Computed values

Crystal & Space group & Case & Method & Remark & Result \\
\hline
SnSi2CGe2 & #156 & -3% uniaxial strain along [0001] & WC & - & strain-induced change in total energy 10.43 meV per atom; σ_uniaxial (tensile > 0) -5.694 GPa \\
SnSi3CGe3 & #25 & - & GFN1-xTB (tight binding) & - & density of electronic states g(E) within roughly 0.2 eV on either side of the Fermi level 0.115 states/eV per atom; isotropic shear modulus μ (Hill approximation) 38.57 GPa; aggregate Young's modulus Y (VRH) 100.7 GPa; isotropic Poisson ratio (VRH) 0.305; Vickers hardness HV from an empirical formula 5.825 GPa; polycrystalline longitudinal sound velocity 5.541 km/s \\
Bi2Li3PS6 & #164 & - & PBE & - & computed minimum direct band gap 0.550 eV \\
Ta3Ti3C4Si2 & #156 & +1.6% biaxial strain in the (0001) plane & PBEsol & - & density of electronic states g(E) within roughly 0.4 eV on either side of the Fermi level 0.376 states/eV per atom \\
TiMoTe4 & P-6m2 & +2.4% biaxial strain in the (0001) plane, other dimensions held & rVV10 & - & average distance from each atom to its closest neighbor 2.819 angstrom; shortest Te nearest-neighbour distance 2.811 angstrom; longest Te bond length in the first coordination shell 2.827 angstrom \\
ZrHf2GeO8 & #38 & - & PBEsol & - & ΔHf -2.96 eV/atom \\
ZrHfY2O7 & #8 & - & AM05 & doubtful: it includes the strain energy of another functional's geometry & ΔHf -3.55 eV/atom \\
GeSiO4 & P21/c & - & PBEsol & - & shortest Si nearest-neighbour distance 1.761 angstrom; longest Si bond length in the first coordination shell 1.841 angstrom \\
FeSi-type ruthenium monosilicide & #198 & -3% uniaxial strain along [111] & vdW-DF-cx & - & strain-induced change in total energy 13.49 meV per atom; σ_uniaxial (tensile > 0) -11.15 GPa \\
PtSnRb4Br12 & #164 & - & HSE06 & - & computed band gap 2.44 eV \\
Au6Cs4S5 & #157 & - & PBEsol & - & CBM effective mass 0.67 m0 \\
CsMgBr3 (cesium magnesium tribromide) & #194 & - & PBEsol & - & static dielectric constant ε0 9.1 \\
Ba2SrTi3O9 & Amm2 & - & PBEsol & - & longest Sr bond length in the first coordination shell 2.883 angstrom \\
β-disodium disulfide & #194 & +1% biaxial strain in the (0001) plane & HSE06@PBE & - & computed minimum direct band gap 2.404 eV \\
Ta2AgLiO6 & #146 & - & r2SCAN & doubtful: it includes the strain energy of another functional's geometry & ΔHf -2.54 eV/atom \\
Ta2ScLuO8 & #3 & -0.75% biaxial strain in the (001) plane & PBEsol & - & lattice parameter a 4.852 angstrom; lattice parameter b 5.635 angstrom; c 5.177 angstrom; density 8.335 g/cm³; average distance from each atom to its closest neighbor 1.959 angstrom; shortest Sc nearest-neighbour distance 2.092 angstrom \\